{"formula": "(110) half-Heusler ZrCoSb surface", "sg": "F4̄3m", "case": "6.5 Å thick layer", "xc": "PBE", "work function Φ [eV]": 4.0}
{"formula": "NbAs₂ (niobium diarsenide)", "sg": "I4/mmm", "case": "(110)-oriented surface, 12.0 Å thick layer", "xc": "PBE", "work function Φ [eV]": 4.3}
{"formula": "(110) Hf₂CN surface", "sg": "P4/mmm", "case": "4.6 Å thick layer", "xc": "PBEsol", "work function Φ [eV]": 2.7}
{"formula": "(112̄0) ZnSiBi₂ surface", "sg": "R3m", "case": "9.0 Å thick layer", "xc": "PBE", "work function Φ [eV]": 4.2}
{"formula": "(010) CoNiB₂ surface", "sg": "Amm2", "case": "5.7 Å thick layer", "xc": "PBEsol", "work function Φ [eV]": 5.0}
{"formula": "TiGeSi", "sg": "Fdd2", "case": "(110) surface, 4.2 Å film", "xc": "r²SCAN", "work function Φ [eV]": 4.5}
{"formula": "Rb2OsBr6", "sg": "Fm-3m", "case": "(111) surface, 11.9 Å film", "xc": "PBEsol", "work function Φ [eV]": 5.0}
{"formula": "YTaSi2", "sg": "Pmc21", "case": "(010) surface, 5.3 Å film", "xc": "PBEsol", "work function Φ [eV]": 3.5}